First-principles data

low-density a-InGaZnO₄ model with ρ = 4.75 g·cm⁻³, O atom (bonded to 3 Ga and 1 Zn at 1.81 to 2.21 Å), defect-free, melt-quenched sample 7
functional: HSE06 on r2SCAN geometries
remark: such values missed their lab check; a learned potential made the glass
oxygen-17 quadrupolar coupling C_Q: -3.10 MHz